Computed values

| formula | system | functional | remark | result |
|---|---|---|---|---|
| tris(N,N'-diisopropylformamidinato)indium adsorbed on α-cristobalite SiO2(101) with 4.9 single silanols per nm² | associative (non-dissociative) adsorption at 0.61 nm⁻² | rev-vdW-DF2//r2SCAN+rVV10 | the same calculation in r2SCAN+rVV10 missed its lab check | Ead (negative values indicate attraction to the surface) -0.93 eV |
| W(CO)₆ adsorbate on a hydroxylated α-Al₂O₃(0001) surface with a bridging OH coverage of 15.3 per nm² | associative (non-dissociative) adsorption at 0.73 nm⁻² | rev-vdW-DF2//r2SCAN+rVV10 | not checked against measurements | Ead (negative values indicate attraction to the surface) -0.38 eV |
| GeCl4 adsorbed on bare cubic TaN(100), distorted | coverage 0.65 per nm², intact | rev-vdW-DF2 | the same calculation in r2SCAN+rVV10 missed its lab check; partly dissociated, with a bond stretched by over 18%; the thin slab distorts; the surface is metastable, as it has a lower form; at best metastable, as a reacted form is lower in r2SCAN+rVV10 | Ead (negative values indicate attraction to the surface) -5.88 eV |
| AlMe3 adsorbed on aminated monoclinic HfO2(001), with 3.8 bridging NH2 and 3.8 bridging OH per nm² | associative (non-dissociative) adsorption at 0.95 nm⁻² | rev-vdW-DF2//r2SCAN+rVV10 | not checked against measurements; counts from the monomer, though the vapour can be largely dimers; the surface is metastable, as it has a lower form | Ead (negative values indicate attraction to the surface) -1.30 eV |
| tBuOH adsorbed on bare Rh(111) | associative (non-dissociative) adsorption at 1.01 nm⁻² | r2SCAN+rVV10 | this method missed its lab check | Ead (negative values indicate attraction to the surface) -1.05 eV |
| H₂S adsorbed on the bare (100) facet of Cu | associative (non-dissociative) adsorption at 0.99 nm⁻² | vdW-DF2 | the same calculation in r2SCAN+rVV10 missed its lab check | Ead (negative values indicate attraction to the surface) -0.33 eV |
| N₂ on the Co/Si-terminated CoSi(100) surface at an initial Si adatom coverage of 15.4 nm⁻² | slab cell with a surface area of 1.17 nm² | rev-vdW-DF2 | this method missed its lab check on clean surfaces | adsorption energy, with more negative values meaning stronger binding -0.13 eV |
| atomic H adsorbed on Si(100)-(2×1), with one Cl on each dimer atom | coverage 0.85 per nm² | r2SCAN+rVV10 | not checked against measurements; a bond of the surface opens | Ead (negative values indicate attraction to the surface) -1.29 eV; binding energy relative to ½ H₂ (negative = more stable than ½ H₂) 1.05 eV |
| adsorbed HfCl₄ on 4H-SiC(0001):H with every surface Si site bearing one H | associative (non-dissociative) adsorption at 1.02 nm⁻² | RPBE-D3//r2SCAN+rVV10 | not checked against measurements | Ead (negative values indicate attraction to the surface) -0.37 eV |
| clean anatase TiO₂(101) with adsorbed Si₂Cl₆ | associative (non-dissociative) adsorption at 0.86 nm⁻² | RPBE-D3//r2SCAN+rVV10 | not checked against measurements; at best metastable, as a reacted form is lower in r2SCAN+rVV10 | Ead (negative values indicate attraction to the surface) -0.66 eV |
| acetone adsorbed on bare TiN(100) | coverage 0.86 per nm², intact | r2SCAN+rVV10 | this method missed its lab check | Ead (negative values indicate attraction to the surface) -1.33 eV |
| atomic Cl adsorbed on diamond(100)-(2×1), with one H on each dimer atom | coverage 0.99 per nm² | RPBE-D3//r2SCAN+rVV10 | not checked against measurements; the gap nearly closes, so it's sensitive to the cell and method | Ead (negative values indicate attraction to the surface) -0.99 eV; binding energy relative to ½ Cl₂ (negative = more stable than ½ Cl₂) 0.30 eV |